Q: What does r2SCAN meta-GGA give for a single nickel impurity atom in Zr₃N₂ (space group R-3c, No. 167)?
A: The dissolution energy of nickel is 1.11 eV, the E_sol(Ni) at the solubility limit is 1.98 eV and the misfit volume of Ni is 13.0 Å³.

Task: estimate the r2SCAN meta-GGA result for a single nickel impurity atom in α-tungsten monoboride (space group I4₁/amd, No. 141).
Answer: dissolution energy of nickel 0.27 eV, E_sol(Ni) at the solubility limit 1.08 eV and misfit volume of Ni 6.1 Å³

Q: What does r2SCAN meta-GGA give for a single nickel impurity atom in Hf₂SnN MAX phase?
A: The dissolution energy of nickel is -0.10 eV, the E_sol(Ni) at the solubility limit is 1.16 eV and the misfit volume of Ni is -6.7 Å³.